Computed values

Formula	Case	Theory	Remark	Result
gallium zinc oxide (amorphous, 1 Ga per 2 Zn)	O atom (neighbours Ga at 1.81 Å (which has 4 O), Zn at 1.90 Å (4 O), Zn at 1.95 Å (5 O)), non-defective cell, melt-quench realization 2, spectrum broadened by 1 eV, photon energies calibrated using the experimental ZnO peak	LAK with a full core hole on r2SCAN geometries	such values missed their lab check; a learned potential made the glass	leading-edge position of the O K-edge XAS at σ_abs = 0.25 Mb 532.21 eV; centre of gravity of the oxygen K-edge X-ray absorption spectrum over 528–548 eV 538.50 eV; O K-edge XAS peak position (only peak) 534.5 eV
amorphous In-Ga-Zn oxide (In:Ga:Zn = 1:4:1)	O atom (neighbours Ga at 1.80 Å (which has 4 O), Ga at 1.85 Å (4 O), In at 2.31 Å (6 O)), defect-free, quenched sample 6, 1 eV broadening, energy scale calibrated to ZnO's measured peak	LAK with a full core hole on r2SCAN geometries	such values missed their lab check; a learned potential made the glass	leading-edge position of the O K-edge XAS at σ_abs = 0.25 Mb 532.27 eV; centre of gravity of the oxygen K-edge X-ray absorption spectrum over 528–548 eV 538.43 eV; O K-edge XAS peak position (1st of 3 peaks) 534.7 eV; energy position of oxygen K-edge XANES peak 2 of 3 537.9 eV; position of the 3rd of 3 oxygen K-edge X-ray absorption peaks 542.6 eV
amorphous InGaZnO4 of low density (5.24 g/cm³)	O atom (neighbours Ga at 1.84 Å (which has 4 O), Ga at 1.88 Å (3 O), In at 2.07 Å (5 O); 2.97 Å from the defect) at an O vacancy (charge 0; the missing O was bonded to 1 In, 1 Ga and 1 Zn; nearest metals Ga at 1.5 Å, Zn at 1.7 Å, In at 2.3 Å, Zn at 3.0 Å and Zn at 3.2 Å), 1 eV broadening, energy scale calibrated to ZnO's measured peak	r2SCAN with a full core hole	such values missed their lab check; a learned potential made the glass; the structure isn't a minimum in HSE06	leading-edge position of the O K-edge XAS at σ_abs = 0.25 Mb 532.12 eV; centre of gravity of the oxygen K-edge X-ray absorption spectrum over 528–548 eV 538.74 eV; O K-edge XAS peak position (1st of 3 peaks) 534.6 eV; energy position of oxygen K-edge XANES peak 2 of 3 537.8 eV; position of the 3rd of 3 oxygen K-edge X-ray absorption peaks 543.3 eV
amorphous In-Ga-Zn oxide (In:Ga:Zn = 1:1:4)	O atom (neighbours Ga at 1.87 Å (which has 4 O), Zn at 2.00 Å (4 O), Zn at 2.07 Å (4 O), Zn at 2.15 Å (4 O); 3.15 Å from the defect) at an O vacancy (charge +2; the missing O was bonded to 1 In, 1 Ga and 2 Zn; nearest metals Zn at 2.6 Å, In at 2.6 Å, Ga at 2.7 Å, Zn at 2.8 Å and Ga at 3.2 Å), 1 eV broadening, energy scale calibrated to ZnO's measured peak	LAK with a full core hole on r2SCAN geometries	such values missed their lab check; a learned potential made the glass	leading-edge position of the O K-edge XAS at σ_abs = 0.25 Mb 532.19 eV; centre of gravity of the oxygen K-edge X-ray absorption spectrum over 528–548 eV 538.30 eV; O K-edge XAS peak position (1st of 3 peaks) 533.6 eV; energy position of oxygen K-edge XANES peak 2 of 3 536.5 eV; position of the 3rd of 3 oxygen K-edge X-ray absorption peaks 544.3 eV
amorphous In-Zn oxide (In:Zn = 1:3)	O atom (neighbours Zn at 2.06 Å (which has 3 O), In at 2.12 Å (5 O), In at 2.17 Å (5 O), In at 2.33 Å (6 O); 2.72 Å from the defect) at an O vacancy (charge 0; the missing O was bonded to 1 In and 3 Zn; nearest metals Zn at 1.6 Å, Zn at 1.8 Å, Zn at 1.8 Å, In at 2.6 Å and Zn at 3.1 Å), 1 eV broadening, energy scale calibrated to ZnO's measured peak	r2SCAN with half a core hole	such values missed their lab check; a learned potential made the glass	leading-edge position of the O K-edge XAS at σ_abs = 0.25 Mb 530.99 eV; centre of gravity of the oxygen K-edge X-ray absorption spectrum over 528–548 eV 538.23 eV; O K-edge XAS peak position (1st of 2 peaks) 532.9 eV; energy position of oxygen K-edge XANES peak 2 of 2 540.4 eV
indium zinc oxide (amorphous, 1 In per 5 Zn)	O atom (neighbours Zn at 1.96 Å (which has 5 O), Zn at 2.00 Å (4 O), In at 2.10 Å (5 O), In at 2.35 Å (6 O)), non-defective cell, melt-quench realization 6, spectrum broadened by 1 eV, photon energies calibrated using the experimental ZnO peak	r2SCAN with half a core hole	such values missed their lab check; a learned potential made the glass	leading-edge position of the O K-edge XAS at σ_abs = 0.25 Mb 531.12 eV; centre of gravity of the oxygen K-edge X-ray absorption spectrum over 528–548 eV 538.94 eV; O K-edge XAS peak position (1st of 3 peaks) 533.0 eV; energy position of oxygen K-edge XANES peak 2 of 3 539.0 eV; position of the 3rd of 3 oxygen K-edge X-ray absorption peaks 543.3 eV
In₂O₃ in the amorphous phase	O atom (neighbours In at 2.10 Å (which has 6 O), In at 2.11 Å (6 O), In at 2.23 Å (6 O), In at 2.32 Å (6 O)), non-defective cell, melt-quench realization 5, spectrum broadened by 1 eV, photon energies calibrated using the experimental ZnO peak	LAK with a full core hole on r2SCAN geometries	such values missed their lab check; a learned potential made the glass	leading-edge position of the O K-edge XAS at σ_abs = 0.25 Mb 531.38 eV; centre of gravity of the oxygen K-edge X-ray absorption spectrum over 528–548 eV 538.36 eV; O K-edge XAS peak position (1st of 2 peaks) 533.5 eV; energy position of oxygen K-edge XANES peak 2 of 2 538.7 eV